{"formula": "non-crystalline InGaZnO4", "case": "In atom (bonded to 6 O; to 5 O without the defect; 3.64 Å from the defect) at interstitial H (charge +1; as a hydroxyl; nearest metals Zn at 2.3 Å, Zn at 2.3 Å, Zn at 2.5 Å, In at 2.6 Å and Ga at 2.9 Å)", "xc": "HSE06 on r2SCAN geometries", "remark": "such values missed their lab check, which had only other elements; a learned potential made the glass", "QCC C_Q for In-115 [MHz]": 438}